First-principles data

## LaSnP2 [P4/mmm]
r²SCAN results
remark: doubtful: the cell and its end members may not have kept one structure
mixing energy relative to SnP and LaP in the Fm-3m structure: 150.0 meV per atom